First-principles data

compound; case; theory; surface energy σ [J/m2]
FeNbSb half-Heusler; (100)-oriented surface, nonmagnetic calculation; r2SCAN+rVV10; 2.68